We ran DFT-r2SCAN on Sc2NTe (R-3m) and found that its total DOS at the Fermi energy calculated with SOC is 0.63 per eV per atom. We ran DFT-r2SCAN on U2W2C3 (C2/m) and found that its total DOS at the Fermi energy calculated with SOC is 0.97 per eV per atom.